Calculated properties

Formula & Symmetry & Theory & Remark & Result \\
\hline
PaPmBa$_2$As$_4$ & P2/m & HSE06 & 4f levels left out & calculated minimum direct energy gap 0.51 eV \\
ZnCa$_2$As$_2$ & Cmc2$_1$ & HSE06 & - & calculated minimum direct energy gap 1.64 eV; calculated electronic band gap E$_g$ with SOC included 1.50 eV \\